Simulation summary

- monoclinic zirconium(IV) oxide (No. 14), oxygen vacancy defect, charge +1, spin 1/2, on the O site with 3 Zr at a mean 2.09 Å, about C1 symmetry, nucleus: Zr with 6 O at 2.05 to 2.17 Å, 4.15 Å from the atom with the most spin: r2SCAN on HSE06 geometries (remark: not checked against measurements) ⁹¹Zr nuclear quadrupole coupling constant (NQCC) -62.9 MHz